First-principles data

With DFT (r2SCAN), we obtain for Y<sub>5</sub>Mg<sub>4</sub>Ga [P4/mmm] (remark: metallic, and in good metals electrons carry most of the heat) a ratio of bulk modulus to shear modulus of 1.65, a longitudinal sound velocity of 4.77 km/s, a transverse elastic wave velocity v<sub>t</sub> of 2.77 km/s, an average acoustic velocity of 3.07 km/s, a Debye temperature (Θ<sub>D</sub>) of 306 K and a minimum lattice thermal conductivity of 0.64 W m⁻¹ K⁻¹.